When FePt4Cd in #123 is calculated with DFT-r2SCAN, the density ρ is 17.06 g cm⁻³, the energy relative to competing phases is 64 meV atom⁻¹, the cohesive energy per atom is 5.01 eV atom⁻¹ and the density of states at the Fermi level is 0.53 per eV per atom.

We ran DFT-r2SCAN on La4IrCu2Si3HI in #156 and found that its density ρ is 6.75 g cm⁻³, its energy relative to competing phases is 41 meV atom⁻¹, its cohesive energy per atom is 4.90 eV atom⁻¹ and its density of states at the Fermi level is 0.47 per eV per atom.